First-principles data

| Formula | Space group | Case | Method | Remark | Result |
|---|---|---|---|---|---|
| tetragonal Cu<sub>9</sub>Mn<sub>2</sub>Sb | P4/mmm, No. 123 | - | N12 | - | density of states within about 0.4 eV of the Fermi level 0.612 states/eV per atom; spin polarisation near the Fermi level -49.96 %; largest spin moment on one atom 3.467 μB |
| hexagonal MoNb<sub>2</sub>TaS<sub>8</sub> | P-6m2, No. 187 | uniaxial strain ε = +4.5% along [1-100] | MS-B86bl | - | density of states within about 0.4 eV of the Fermi level 0.513 states/eV per atom |
| Cu2CrSiSe4 | Pmn21 | +3.6% biaxial strain in the (100) plane | DFT-PBEsol | - | density of states within about 0.4 eV of the Fermi level 0.406 states/eV per atom; spin polarisation near the Fermi level 94.92 %; largest spin moment on one atom 3.354 μB; energy relative to the unstrained cell 15.63 meV/atom; mean in-plane stress, positive in tension 3.350 GPa |
| tetragonal Pt<sub>6</sub>Ni<sub>2</sub>Co<sub>3</sub>Rh | I4/mmm, No. 139 | - | DFT-HSE06 | - | density of states within about 0.4 eV of the Fermi level 0.397 states/eV per atom; spin polarisation near the Fermi level -34.08 %; largest spin moment on one atom 2.523 μB |
| Nb2MnIr3 | Cmmm | spins parallel | DFT-r2SCAN | - | density of states within about 0.4 eV of the Fermi level 0.597 states/eV per atom; spin polarisation near the Fermi level -32.23 %; largest spin moment on one atom 3.311 μB |
| orthorhombic Zn<sub>11</sub>Ca<sub>2</sub>Ba | Immm, No. 71 | sheared by +2.25% between the [001] and [100] axes | DFT-PBEsol | - | density of states within about 0.4 eV of the Fermi level 0.359 states/eV per atom; energy relative to the unstrained cell 0.684 meV/atom; shear stress 0.515 GPa |
| orthorhombic FeSrN<sub>2</sub> | Cmce, No. 64 | ε<sub>biax</sub> = +2.25% in the (100) plane, all other strains zero | DFT-PBEsol | - | density of states within about 0.4 eV of the Fermi level 0.638 states/eV per atom; energy relative to the unstrained cell 9.759 meV/atom; mean in-plane stress, positive in tension 4.743 GPa |
| monoclinic Nb<sub>2</sub>CrHfC<sub>4</sub> | C2/m, No. 12 | magnetic moments reversed on every other (110) plane | DFT-PBEsol | - | density of states within about 0.4 eV of the Fermi level 0.434 states/eV per atom; largest spin moment on one atom 1.608 μB; energy relative to the ferromagnetic start 57.66 meV per Cr atom |
| monoclinic ZnAg<sub>2</sub>FeO<sub>4</sub> | P2/m, No. 10 | all spins aligned parallel | DFT-PBEsol | - | density of states within about 0.4 eV of the Fermi level 0.381 states/eV per atom; spin polarisation near the Fermi level -79.46 %; largest spin moment on one atom 1.640 μB |
| GaSb5 | C2/c | at 6 GPa | TASK | - | density of states within about 0.4 eV of the Fermi level 0.401 states/eV per atom |
| triclinic Ta<sub>2</sub>Sc<sub>2</sub>BC<sub>2</sub> | P1, No. 1 | constrained to the Sc<sub>2</sub>Mo<sub>2</sub>BC<sub>2</sub> lattice | r2SCAN+SOC | - | density of states within about 0.4 eV of the Fermi level 0.413 states/eV per atom |
| orthorhombic AgPt | Pmmn, No. 59 | - | DFT-HSE06 | - | density of states within about 0.4 eV of the Fermi level 0.313 states/eV per atom |
| orthorhombic In<sub>3</sub>Al<sub>3</sub>P<sub>2</sub>N<sub>3</sub>Sb | Pmm2, No. 25 | - | LAK | - | density of states within about 0.4 eV of the Fermi level 0.206 states/eV per atom |
| monoclinic MoNb<sub>10</sub> | C2/m, No. 12 | 6 GPa | DFT-PBEsol | - | density of states within about 0.4 eV of the Fermi level 1.230 states/eV per atom |
| monoclinic C<sub>2</sub>H<sub>4</sub>Sb<sub>4</sub> | P2<sub>1</sub>/c, No. 14 | ε<sub>biax</sub> = +2% in the (010) plane, all other strains zero | optB88-vdW | - | density of states within about 0.4 eV of the Fermi level 0.153 states/eV per atom |
| trigonal MoHf<sub>2</sub>SiC<sub>4</sub> | P3m1, No. 156 | ordered P3m1 structure with 20% unlike-atom pairs | SOGGA11 | - | density of states within about 0.4 eV of the Fermi level 0.377 states/eV per atom |
| trigonal ordered Ge<sub>0.25</sub>Sn<sub>0.75</sub>S<sub>1.5</sub>Te<sub>0.5</sub> | P3m1, No. 156 | - | DFT (LDA) | - | density of states within about 0.4 eV of the Fermi level 0.276 states/eV per atom |
| monoclinic PdMnSb<sub>4</sub> | P2/m, No. 10 | 90° spin spiral | DFT-PBEsol | - | density of states within about 0.4 eV of the Fermi level 0.481 states/eV per atom; largest spin moment on one atom 1.561 μB |
| tetragonal AuGdMg<sub>2</sub> | I4/mmm, No. 139 | - | PBEsol+SOC | - | density of states within about 0.4 eV of the Fermi level 1.202 states/eV per atom; largest spin moment on one atom 6.827 μB; largest orbital moment on one atom, in size 0.124 μB |
| hexagonal GaW<sub>3</sub>C<sub>2</sub> | P6<sub>3</sub>/mmc, No. 194 | - | AM05 | - | density of states within about 0.4 eV of the Fermi level 0.595 states/eV per atom |
| hexagonal SnGa<sub>5</sub>Ba<sub>5</sub> | P-6m2, No. 187 | ε<sub>biax</sub> = -2.4% in the (0001) plane | DFT-PBEsol | - | density of states within about 0.4 eV of the Fermi level 0.465 states/eV per atom; energy relative to the unstrained cell 6.093 meV/atom; mean in-plane stress, positive in tension -1.430 GPa |
| monoclinic W<sub>2</sub>Al<sub>2</sub>O<sub>7</sub> | C2/m, No. 12 | constrained to the Al<sub>2</sub>Hf<sub>2</sub>O<sub>7</sub> lattice | TASK | - | density of states within about 0.4 eV of the Fermi level 0.458 states/eV per atom |
| monoclinic Ni<sub>3</sub>PdZr<sub>2</sub>HfSb<sub>4</sub> | Pm, No. 6 | constrained to the HfZr<sub>2</sub>PdNi<sub>3</sub>As<sub>4</sub> lattice | DFT-HSE06 | - | density of states within about 0.4 eV of the Fermi level 0.256 states/eV per atom |
| orthorhombic In<sub>5</sub>Ag<sub>8</sub>Ni | Amm2, No. 38 | ε<sub>biax</sub> = -1.5% in the (001) plane | DFT-r2SCAN | - | density of states within about 0.4 eV of the Fermi level 0.317 states/eV per atom; energy relative to the unstrained cell 3.700 meV/atom; mean in-plane stress, positive in tension -2.138 GPa |
| monoclinic Ag<sub>2</sub>SiTe<sub>3</sub> | Cm, No. 8 | sheared by +2.25% between the [100] and [010] axes | DFT-HSE06 | - | density of states within about 0.4 eV of the Fermi level 0.244 states/eV per atom |
| tetragonal HfTa<sub>3</sub>O<sub>8</sub> | I4/mmm, No. 139 | - | DFT-r2SCAN | - | density of states within about 0.4 eV of the Fermi level 0.927 states/eV per atom |
| TaWS2Te2 | P3m1 | -3.6% biaxial strain in the (0001) plane, other dimensions held | HSE06+D3(BJ) | doubtful: the average over energy may be far from the value at the Fermi level itself, and can even change the other way | density of states within about 0.4 eV of the Fermi level 0.405 states/eV per atom |
| triclinic GaAl<sub>5</sub>As<sub>5</sub>Se | P1, No. 1 | - | vdW-DF3-opt2 | - | density of states within about 0.4 eV of the Fermi level 0.341 states/eV per atom |
| monoclinic Sn<sub>2</sub>NbZrSe<sub>8</sub> | Pm, No. 6 | - | rev-vdW-DF2 | - | density of states within about 0.4 eV of the Fermi level 0.324 states/eV per atom |
| Lu3IrCo2 | P-3m1 | - | GAM | - | density of states within about 0.4 eV of the Fermi level 0.577 states/eV per atom; spin polarisation near the Fermi level -17.09 %; largest spin moment on one atom 0.876 μB |
| rhombohedral Fe<sub>3</sub>Cr<sub>5</sub>Mn<sub>3</sub>Si<sub>5</sub> | R3m, No. 160 | - | DFT-PBEsol | doubtful: the cells may be in different spin or electronic states, so their differences needn't come from the stated change | density of states within about 0.4 eV of the Fermi level 0.893 states/eV per atom |
| Sn4Si3 | R3m | +1% biaxial strain in the (0001) plane | DFT-r2SCAN | - | density of states within about 0.4 eV of the Fermi level 0.082 states/eV per atom; energy relative to the unstrained cell 2.111 meV/atom; mean in-plane stress, positive in tension 1.185 GPa |